First-principles data

When the Si-terminated PtSi(011) slab with Sb substituted at one Si site 1.9 Å below the surface (unit cell with b < a < c) is calculated with BEEF-vdW on rescaled rev-vdW-DF2 geometries (remark: the same calculation in rev-vdW-DF2 missed its lab check on pure metals; run without spin, though it may be magnetic; metastable, as the impurity lies lower away from the site), the energy change on replacing one silicon atom with antimony drawn from gaseous SbH<sub>3</sub> less 3/2 H<sub>2</sub>, the removed atom going to solid silicon is -0.05 eV and the E<sub>segr</sub> from a like site at 5.1 Å depth to this site (negative if exothermic) is -0.19 eV.

When stepped Mo(321) with one Mo atom at a depth of 4.0 Å replaced by C (structural relaxation displaces carbon from the site) is calculated with RPBE on rescaled rev-vdW-DF2 geometries (remark: the same calculation in rev-vdW-DF2 missed its lab check on pure metals), the substitutional incorporation energy (C supplied by gaseous CH<sub>4</sub> minus 2 H<sub>2</sub>, displaced Mo going to crystalline Mo) is 4.00 eV.

We ran BEEF-vdW on rescaled rev-vdW-DF2 geometries on the δ-Ni<sub>2</sub>Si(100) slab in which one Ni atom 3.8 Å below the Ni-terminated surface is replaced by W (unit cell with b < a < c) (remark: the same calculation in rev-vdW-DF2 missed its lab check on pure metals; the clean slab may be magnetic) and found that its W-for-Ni substitutional energy E<sub>subst</sub> (reference states: pure solid W, pure ferromagnetic solid Ni) is 1.79 eV.

We ran rev-vdW-DF2 on P_Si in C54-TiSi<sub>2</sub>(131) (Si/Ti termination, site depth 2.8 Å) (unit cell with a < b < c) (remark: this method missed its lab check on pure metals) and found that its energy change on replacing one silicon atom with phosphorus drawn from gaseous PH<sub>3</sub> less 3/2 H<sub>2</sub>, the removed atom going to solid silicon is -0.78 eV and its E<sub>segr</sub> from a like site at 4.6 Å depth to this site (negative if exothermic) is 0.00 eV.

When one Ti atom in Rh(110) (substitutional site, top surface layer) is calculated with RPBE on rescaled rev-vdW-DF2 geometries (remark: the same calculation in rev-vdW-DF2 missed its lab check on pure metals), the reaction energy ΔE for host + Ti(s) → Ti-substituted host + Rh(s) is -2.26 eV and the E<sub>segr</sub> from a like site at 5.2 Å depth to this site (negative if exothermic) is 0.17 eV.

We ran BEEF-vdW on rescaled rev-vdW-DF2 geometries on Ti substituting for one Si atom at a depth of 2.6 Å in Si-terminated RhSi(011) (MnP structure) (unit cell with b < a < c) (remark: the same calculation in rev-vdW-DF2 missed its lab check on pure metals) and found that its reaction energy ΔE for host + Ti(s) → Ti-substituted host + Si(s) is 0.33 eV and its E<sub>segr</sub> from a like site at 4.2 Å depth to this site (negative if exothermic) is -0.75 eV.

We ran RPBE on rescaled rev-vdW-DF2 geometries on B_Co in FM Co(0001) (site depth 1.9 Å) (remark: the same calculation in rev-vdW-DF2 missed its lab check on pure metals) and found that its E<sub>sub</sub> (B from BH<sub>3</sub>(g) − 3/2 H<sub>2</sub>(g), Co to FM bulk Co) is 0.33 eV and its E<sub>segr</sub> from a like site at 4.0 Å depth to this site (negative if exothermic) is 0.08 eV.

When a single Mg-for-Si substitution 4.4 Å under the mixed Co–Si termination of CoSi(100) is calculated with r²SCAN+rVV10 on rescaled rev-vdW-DF2 geometries (remark: the same calculation in rev-vdW-DF2 missed its lab check on pure metals; the slab may have a lower magnetic state; the clean slab may be magnetic), the reaction energy ΔE for host + Mg(s) → Mg-substituted host + Si(s) is 1.51 eV.

We ran RPBE on rescaled rev-vdW-DF2 geometries on one Cu atom filling a monovacancy 4.2 Å beneath the Ru(0001) surface (remark: the same calculation in rev-vdW-DF2 missed its lab check on pure metals) and found that its reaction energy ΔE for host + Cu(s) → Cu-substituted host + Ru(s) is 0.78 eV.

We ran rev-vdW-DF2 on the NiSi(111) slab with one Ag atom substituted at the Ni site 0.5 Å below its Ni/Si-terminated surface (unit cell with b < a < c) (remark: this method missed its lab check on pure metals) and found that its Ag-for-Ni substitutional energy E<sub>subst</sub> (reference states: pure solid Ag, pure ferromagnetic solid Ni) is 0.98 eV and its E<sub>segr</sub> from a like site at 4.0 Å depth to this site (negative if exothermic) is -1.32 eV.

When a single Mo-for-Nb substitution 4.1 Å under the terminating Si plane of NbSi<sub>2</sub>(10-12) is calculated with RPBE on rescaled rev-vdW-DF2 geometries (remark: the same calculation in rev-vdW-DF2 missed its lab check on pure metals), the reaction energy ΔE for host + Mo(s) → Mo-substituted host + Nb(s) is 0.31 eV.

When the Si-terminated TaSi<sub>2</sub>(10-12) slab with P substituted at one Si site 1.9 Å below the surface is calculated with BEEF-vdW on rescaled rev-vdW-DF2 geometries (remark: the same calculation in rev-vdW-DF2 missed its lab check on pure metals), the energy change on replacing one silicon atom with phosphorus drawn from gaseous PH<sub>3</sub> less 3/2 H<sub>2</sub>, the removed atom going to solid silicon is -0.43 eV and the E<sub>segr</sub> from a like site at 4.2 Å depth to this site (negative if exothermic) is -0.22 eV.

When Zn_Ni in FM Ni(111) (site depth 4.0 Å) is calculated with BEEF-vdW on rescaled rev-vdW-DF2 geometries (remark: the same calculation in rev-vdW-DF2 missed its lab check on pure metals), the Zn-for-Ni substitutional energy E<sub>subst</sub> (reference states: pure solid Zn, pure ferromagnetic solid Ni) is -0.38 eV.

When Zn in place of one Sc atom 4.9 Å below the Al/Sc-terminated Al3Sc(111) surface is calculated with RPBE on rescaled rev-vdW-DF2 geometries (remark: the same calculation in rev-vdW-DF2 missed its lab check on pure metals), the reaction energy ΔE for host + Zn(s) → Zn-substituted host + Sc(s) is 2.59 eV.

When the Si-terminated Mo<sub>3</sub>Si(110) slab with Ta substituted at one Si site 3.2 Å below the surface is calculated with RPBE on rescaled rev-vdW-DF2 geometries (remark: the same calculation in rev-vdW-DF2 missed its lab check on pure metals), the reaction energy ΔE for host + Ta(s) → Ta-substituted host + Si(s) is 1.67 eV.

When a single Hf-for-Co substitution 0.2 Å under the mixed Al–Co termination of CoAl(110) is calculated with RPBE on rescaled rev-vdW-DF2 geometries (remark: the same calculation in rev-vdW-DF2 missed its lab check on pure metals), the Hf-for-Co substitutional energy E<sub>subst</sub> (reference states: pure solid Hf, pure ferromagnetic solid Co) is 0.74 eV and the E<sub>segr</sub> from a like site at 4.1 Å depth to this site (negative if exothermic) is -1.70 eV.

When one O atom in Pd(100) (substitutional site, top surface layer) (structural relaxation displaces oxygen from the site) is calculated with rev-vdW-DF2 (remark: this method missed its lab check on pure metals), the substitution energy ΔE<sub>sub</sub> (O reservoir: H<sub>2</sub>O gas minus H<sub>2</sub>, Pd reservoir: solid Pd) is 1.45 eV and the E<sub>segr</sub> from a like site at 3.9 Å depth to this site (negative if exothermic) is -1.87 eV.

We ran RPBE on rescaled rev-vdW-DF2 geometries on the IrAl(110) slab with one Br atom substituted at the Al site 4.4 Å below its Al/Ir-terminated surface (remark: the same calculation in rev-vdW-DF2 missed its lab check on pure metals) and found that its formation energy of substitutional Br on the Al site relative to HBr(g) − 1/2 H<sub>2</sub>(g) and Al(s) is 7.56 eV.

We ran rev-vdW-DF2 on one Mg atom filling a monovacancy 2.2 Å beneath the W(110) surface (remark: this method missed its lab check on pure metals) and found that its reaction energy ΔE for host + Mg(s) → Mg-substituted host + W(s) is 1.27 eV and its E<sub>segr</sub> from a like site at 4.4 Å depth to this site (negative if exothermic) is 0.09 eV.

When Si-terminated hexagonal MoSi<sub>2</sub>(10-11) with one Mo atom 2.4 Å below the surface replaced by Zn is calculated with RPBE on rescaled rev-vdW-DF2 geometries (remark: the same calculation in rev-vdW-DF2 missed its lab check on pure metals; metastable, as a structure with a displaced host atom lies lower), the reaction energy ΔE for host + Zn(s) → Zn-substituted host + Mo(s) is 2.75 eV and the E<sub>segr</sub> from a like site at 4.6 Å depth to this site (negative if exothermic) is -0.58 eV.

We ran rev-vdW-DF2 on I in place of one Si atom 4.2 Å below the Ru/Si-terminated CsCl-type RuSi(110) surface (remark: this method missed its lab check on pure metals) and found that its formation energy of substitutional I on the Si site relative to HI(g) − 1/2 H<sub>2</sub>(g) and Si(s) is 4.92 eV.

We ran BEEF-vdW on rescaled rev-vdW-DF2 geometries on the Si-terminated ZrSi<sub>2</sub>(021) slab with Al substituted at one Si site 5.6 Å below the surface (axes c < a < b) (remark: the same calculation in rev-vdW-DF2 missed its lab check on pure metals) and found that its reaction energy ΔE for host + Al(s) → Al-substituted host + Si(s) is 0.52 eV.

We ran r²SCAN+rVV10 on rescaled rev-vdW-DF2 geometries on B in place of one Si atom 4.6 Å below the Si-terminated NiSi2(111) surface (remark: the same calculation in rev-vdW-DF2 missed its lab check on pure metals) and found that its energy change on replacing one silicon atom with boron drawn from gaseous BH<sub>3</sub> less 3/2 H<sub>2</sub>, the removed atom going to solid silicon is 0.46 eV.

We ran BEEF-vdW on rescaled rev-vdW-DF2 geometries on one Ti atom in Cu(110) (substitutional site, top surface layer) (remark: the same calculation in rev-vdW-DF2 missed its lab check on pure metals) and found that its reaction energy ΔE for host + Ti(s) → Ti-substituted host + Cu(s) is 0.83 eV and its E<sub>segr</sub> from a like site at 3.7 Å depth to this site (negative if exothermic) is 0.53 eV.